Calculated properties

* europium chromium fluoride EuCrF6 (Fm-3m, cubic): r2SCAN+U energy above hull 59 meV/atom, density 3.73 g/cm³